[DFT-PBEsol] B2 YbZn (space group #221): DOS near EF (about ±0.2 eV) = 0.470 states/eV per atom, average band velocity magnitude at EF = 6.769 10⁵ m/s
[r2SCAN+rVV10] GeSi5C5Sn (space group Pmm2): DOS near EF (about ±0.4 eV) = 0.120 states/eV per atom
[r2SCAN+D3(BJ)] WV2S4Se2 (space group P-6m2), on the lattice of WTa2S4Se2: DOS near EF (about ±0.2 eV) = 0.151 states/eV per atom, spin polarization near the Fermi level = 46.77 %, highest spin moment of any atom = 1.139 Bohr magnetons
[MS1] Ru₂Ir₉Co (space group #123), +2.4% biaxial strain in the (001) plane, other dimensions held (remark: doubtful): total magnetic moment per atom = 0.1 Bohr magnetons per atom
[HSE12s] B-type Sc₂O₃: computed lowest direct band-gap energy E_dir = 5.965 eV [measured: Sc2O3 (Ia-3): band gap 6.0 eV (approximate)]
[DFT-PBEsol] LaFeO₃ (space group #167), spins 90° spiral (remark: doubtful): energy relative to the FM-initialized state = 122.0 meV per Fe atom
[DFT-HSE06] Tl4SSe (space group C2/m), -0.8% biaxial strain in the (010) plane: computed Eg = 0.0 eV
[DFT-r2SCAN] Cu₅HF₄ (space group #166): density = 6.597 g/cc, average nearest-neighbor distance = 2.145 Å, cell parameter a = 2.798 Å, cell parameter along the c axis = 43.97 Å, mean bond length between the Cu site and its 6 nearest neighbours = 2.190 Å